an optimally tuned hybrid (PBE-based, with a spin-orbit correction) predicts that Sr2Sb2O7 in No. 74 has a computed excess of the least direct gap over the band gap, by the optimally tuned hybrid of 0.33 eV.